1. reaction (CH3)2NNH2* → N(CH3)2* + NH2* on Ru(0001) precovered with 1.3 hfac per nm², 1.59 nm² cell, hfac: hexafluoroacetylacetonate: optB88-vdW//rev-vdW-DF2 (remark: the same calculation in rev-vdW-DF2 missed its lab check on clean surfaces' barriers; the clean surface's cell may differ in width) E$_{TS}$(covered) − E$_{TS}$(clean), both relative to the gas phase -0.54 eV